PBEsol + transition-state theory with r²SCAN vibrations gives Ta2Si in I4/mcm (Si-rich by 0.2 at.%) (remark: the same calculation in r2SCAN missed its lab check on diffusion in compounds; a lower path may exist) a Arrhenius activation energy at 300 °C of the net-transport (not tracer) diffusivity of Ta (in the basal plane) of 4.95 eV, a log10 of the net-transport (not tracer) diffusivity of Ta in cm²/s at 100 °C (in the basal plane) of -69.4, a log10 of the net-transport (not tracer) diffusivity of Ta in cm²/s at 300 °C (in the basal plane) of -46.0 and a log10 of the net-transport (not tracer) diffusivity of Ta in cm²/s at 400 °C (in the basal plane) of -39.6.

RPBE + transition-state theory with r²SCAN vibrations gives TaSi2 in P6_222 (Si-rich by 0.2 at.%) (remark: the same calculation in r2SCAN missed its lab check on diffusion in compounds; a lower path may exist) a Arrhenius activation energy at 300 °C of the net-transport (not tracer) diffusivity of Ta (along c) of 4.28 eV, a log10 of the net-transport (not tracer) diffusivity of Ta in cm²/s at 100 °C (along c) of -62.0, a log10 of the net-transport (not tracer) diffusivity of Ta in cm²/s at 300 °C (along c) of -41.8 and a log10 of the net-transport (not tracer) diffusivity of Ta in cm²/s at 400 °C (along c) of -36.2.

RPBE + transition-state theory with r²SCAN vibrations predicts that Al3Ta in I4/mmm (stoichiometric crystal, D022 structure) (remark: the same calculation in r2SCAN missed its lab check on diffusion in compounds; a lower path may exist) has a Arrhenius activation energy at 300 °C of the net-transport (not tracer) diffusivity of Ta (along c) of 3.94 eV, a log10 of the net-transport (not tracer) diffusivity of Ta in cm²/s at 100 °C (along c) of -53.2, a log10 of the net-transport (not tracer) diffusivity of Ta in cm²/s at 300 °C (along c) of -34.6 and a log10 of the net-transport (not tracer) diffusivity of Ta in cm²/s at 400 °C (along c) of -29.5.